First-principles data

We ran r2SCAN+rVV10 on Rb2NbBr4F2 (No. 12) and found that its calculated VBM–CBM gap is 1.4 eV.

We ran HSE06 on Na3PO4 (No. 121) and found that its calculated VBM–CBM gap is 5.6 eV.

When TlCuTe (No. 194) is calculated with HSE06, the calculated VBM–CBM gap is 0.0 eV.

When Ra2AcTaO6 (No. 12) is calculated with r2SCANh, the calculated VBM–CBM gap is 4.9 eV.

When PmAu4Zn2 (No. 139) is calculated with PBEsol (remark: 4f levels left out), the calculated VBM–CBM gap is 0.0 eV.

We ran GW (G0W0 from r2SCAN) on SiP2O7 (No. 176) and found that its calculated VBM–CBM gap is 10.1 eV.

We ran DD-r2SCANH with spin-orbit coupling on K2CuRhCl6 (No. 128) and found that its calculated VBM–CBM gap is 1.7 eV.

When TcO(SeO3) (No. 12) is calculated with HSE06, the calculated VBM–CBM gap is 2.1 eV.

When skutterudite CeOs4P12 is calculated with HSE06, the calculated VBM–CBM gap is 0.7 eV. As measured, it has an optical gap of 0.3 eV (filled skutterudite, optical).

We ran HSE06 on Mg3O(OH)4 (P-3m1) and found that its calculated VBM–CBM gap is 5.6 eV.

When Lu2B4O8(C2O4) (No. 5) is calculated with HSE06, the calculated VBM–CBM gap is 5.3 eV.

When NaY2InSe4 (No. 13) is calculated with r2SCAN+rVV10, the calculated VBM–CBM gap is 1.2 eV.